First-principles data

Q: What does r2SCAN on HSE06 geometries give for C on Si's site next to O on N's site in beta-Si3N4 (P63/m) (charge -2, spin 1/2, on the N site with 3 Si at a mean 1.74 Å, about C1 symmetry, nucleus: Si with 4 N at 1.71 to 1.74 Å, 2.51 Å from the atom with the most spin)?
A: The Voronoi spin population of the atom is 0.023 electrons.

Q: What does r2SCAN on HSE06 geometries give for copper at a substitutional site in silicon-I (charge 0, spin 1/2, about Cs symmetry, nucleus: Si with 3 Si at 2.32 to 2.39 Å and 1 Cu at 2.33 Å, 3.67 Å from the atom with the most spin) (remark: not the lowest state that a search found; not HSE06's ground state; may be spin-contaminated; sensitive to the k-mesh)?
A: The Voronoi spin population of the atom is -0.077 electrons.

Task: estimate the PBEsol on HSE06 geometries result for the carbon-magnesium pair (C_Si–Mg_Si) in alpha-quartz silica (charge -1, spin 1/2, about C1 symmetry, nucleus: Si with 4 O at 1.56 to 1.65 Å, 4.66 Å from the atom with the most spin).
Answer: Voronoi spin population of the atom 0.002 electrons

Q: What does DD-PBE0 on HSE06 geometries give for tungsten in an interstitial position in m-hafnium oxide (charge -3, spin 1/2, about C1 symmetry, nucleus: Hf with 7 O at 2.10 to 2.27 Å and 1 W at 2.57 Å, 2.57 Å from the atom with the most spin) (remark: this charge is never the stable one)?
A: The Voronoi spin population of the atom is 0.168 electrons.

Task: estimate the r2SCAN on HSE06 geometries result for titanium in an interstitial position in 4H-silicon carbide (4H polytype, charge +1, spin 3/2, about C3v symmetry, nucleus: C with 4 Si at 1.84 to 1.98 Å and 1 Ti at 2.12 Å, 2.12 Å from the atom with the most spin, mean of 3 alike).
Answer: Voronoi spin population of the atom 0.139 electrons